First-principles data

LC-ωPBE-D3(BJ)/SMD//B3LYP-D4 predicts that Ge-Cl bond breaking in Ge(OH)3-Cl (etch species: HF2⁻, solvent: water) (associative pathway, 3 additional explicit waters, etchant concentration 1 mol/L) (remark: this method missed its lab check) has a ΔG(separated reactants → reactant complex) at 25 °C of 11.4 kJ mol⁻¹, a ΔG at 25 °C from the separated reactants to the first transition state (Ge–F bond formation with hydrogen transfer) of 26.7 kJ mol⁻¹, a G(adduct intermediate) − G(separated reactants) at 25 °C of -0.3 kJ mol⁻¹, a Gibbs free energy of TS2 (Ge–Cl bond cleavage) relative to the separated reactants at 25 °C of 11.4 kJ mol⁻¹ and a G(product complex) − G(separated reactants) at 25 °C of -11.5 kJ mol⁻¹.
r²SCAN+rVV10 gives the reaction Si-N + HCl → Si-Cl + H-N of one molecule with one Si-N bond in amorphous SiOCN with 11% H (modelled as Si40O40N18C10H14) (at one 1.75 Å bond picked for a low product, with the attacked Si bonded to 2 O and 2 N, and the leaving N to 3 Si at angles of 125° and 126° to the bond) (remark: the glass is a bond-switching model; the highest of 2 saddles; rough, as the saddle's unstable mode wasn't resolved) a ZPE correction to the TS energy (relative to the gas-phase molecule and the empty glass) of 0.14 eV.
ωB97X-D3(BJ) gives gaseous NbF4Cl (name: chlorotetrafluoroniobium) a Hirshfeld charge q(Nb) of 1.06 e, a minimum Hirshfeld charge on a single F atom of -0.25 e, a highest Hirshfeld charge on any F atom of -0.22 e and a Hirshfeld charge q(Cl) of -0.12 e.
rev-vdW-DF2//PBE0-D3(BJ) gives the gas-phase reaction Pt(MeCp)(CH3)3 → Pt(MeCp)(CH2)(CH3) + CH4 (remark: not checked against measurements) a ΔH_298K of reaction of 72.9 kJ mol⁻¹.
ωB97M-V//r²SCAN+rVV10 gives the reaction O-H* + HfCp(NMe2)3 → O-Hf(C5H5)(NMe2)2* + HNMe2 (HfCp(NMe2)3 = (cyclopentadienyl)tris(dimethylamido)hafnium) at a full inhibitor layer of trimethoxy(phenyl)silane (bound by SiPh(OMe)3 + H* → SiC8H11O2* + CH4O; 2.1 per nm²) on amorphous SiO2 surface bearing 4.1 OH groups per nm² (surface cell area 1.45 nm²) (remark: not checked against measurements; one patch of a glass that a learned potential made; the slab has a lower form) a reaction energy from the separated reactants to the adsorbed products of -0.48 eV and a ΔE_rxn (separated reactants → separated products) of -0.48 eV.
B3LYP-D4/C-PCM with 12 explicit outer waters gives aqueous [Ti(C6H5O7)(OH)3]²⁻ (octahedral, singlet, ligand bound by 1 alcohol O and 2 carboxyl O, protonated at carboxyl O; ligand, in any protonation state: citrate) a mean bond length from Ti to the ligand's alcohol O of 1.983 Å, a mean titanium–carboxyl oxygen bond length of 2.125 Å, a mean Ti–O(hydroxido) bond length of 1.877 Å, a number of solute–outer water hydrogen bonds with the solute as donor of 3 and a number of HOH···solute hydrogen bonds from the outer waters of 10.
r²SCAN+rVV10 predicts that a wurtzite-phase AlN(0001) layer between two iridium (111) contacts held at the same potential (8 cation planes thick, fcc Ir strained to fit the film, abrupt single-domain model, at the interface that the polarization points away from) (remark: not checked against measurements) has an interlayer spacing between the last cation layer of the film and the first electrode layer of 2.64 Å, an electrode rumpling (first atomic layer) of 0.15 Å, an electrode Bader charge (half nearest the interface) of 1.87 e/nm², an average atoms-in-molecules (AIM) charge q(N) of the film's outermost nitrogen of -1.99 e and a maximum vertical offset Δz of the film's N from its outermost cations (positive toward the electrode) of 0.54 Å.
detailed balance with unit sticking on r²SCAN+rVV10//rev-vdW-DF2 gives surface-bound MoO2Cl2 on silicon-terminated Mo5Si3(110) (remark: the same calculation in rev-vdW-DF2 missed its lab check on binding energies) a common logarithm of the desorption rate coefficient k_des in s⁻¹ at 200 °C of -12.3, a common logarithm of the desorption rate coefficient k_des in s⁻¹ at 300 °C of -6.9 and a common logarithm of the desorption rate coefficient k_des in s⁻¹ at 400 °C of -3.1.